formula	case	functional	remark	desorption energy of the gaseous product [eV]
α-cristobalite SiO$_{2}$(101) with a surface chlorine density of 4.9 nm⁻²	etch step (*O)3SiCl + HCl(g) + H2O(g) → (*O)2SiCl2 + *OH + H2O(g) (HCl breaking the Si-O back bond, with H2O as the proton's relay), in-plane cell area of 1.63 nm²	rev-vdW-DF2//r²SCAN+rVV10	not checked against measurements; a better way to the gas may need less	0.40